First-principles data

| formula | symmetry | theory | mean electron effective mass [m_e] |
|---|---|---|---|
| BaYF5 | C2/c | r²SCAN | 3.00 |
| AcCrO4Cl | C2/m | r²SCAN | 5.70 |
| C6H7N3O2 | P21/c | r2SCAN+rVV10 | 16.00 |
| C11H11FN2O | P21 | r2SCAN+rVV10 | 3.80 |
| Mn3Ga2Br8 | C2/m | r2SCAN+U+rVV10 | 1.50 |
| K2CuMnBr6 | I4/m | r2SCAN+U+rVV10 | 0.80 |
| alpha-ammonium dinitramide ((NH4)(N3O4)) | - | r2SCAN+rVV10 | 5.40 |
| AuN2Te | P-1 | r2SCAN+rVV10 | 0.76 |
| CaAgTi(PO4)3 | R3c | r²SCAN | 3.00 |
| Zn2GeSiAs4 | I-4 | r²SCAN | 0.20 |
| NH4SbCl6 | C2/c | r2SCAN+rVV10 | 2.50 |
| SrZrN2 | P4/nmm | r²SCAN | 0.37 |
| BaCl2·2H2O | P21/c | r²SCAN | 0.42 |
| Ra2NpAmO6 | Fm-3m | r²SCAN | 7.40 |
| Rb4MgCdSn2 | C2/m | r²SCAN | 0.56 |
| AgBiOSe | P4/nmm | r²SCAN | 0.21 |
| Ba2CaCu3F14 | C2/c | r²SCAN | 17.00 |
| CuGa2AsS2 | I-4m2 | r²SCAN | 0.13 |
| CsBBr3 | Pnnm | r2SCAN+rVV10 | 0.58 |
| Cs2Cu2NiF6 | C2/m | r2SCAN+U | 0.69 |
| Y2CSe | P63/mmc | r²SCAN | 0.29 |
| BaBiGaO4 | P21/m | r²SCAN | 1.00 |
| NaAgPuCl5 | C2/c | r2SCAN+rVV10 | 16.00 |
| Ba6RhN2Br3 | C2/m | r2SCAN+rVV10 | 1.80 |